First-principles data

Task: estimate the DD-PBE0 on HSE06 geometries result for Ta on Al's site in wurtzite AlN (P63mc) (charge -1, spin 3/2, about Cs symmetry, nucleus: N with 4 Al at 1.85 to 1.91 Å, 3.53 Å from the atom with the most spin) (remark: sensitive to the k-mesh).
Answer: isotropic part of the nitrogen-14 hyperfine tensor 12.2 MHz, nitrogen-14 anisotropic hyperfine parameter (A∥ − a)/2 0.90 MHz, ¹⁴N nuclear quadrupole coupling constant -0.28 MHz and Voronoi spin population of the atom 0.076 electrons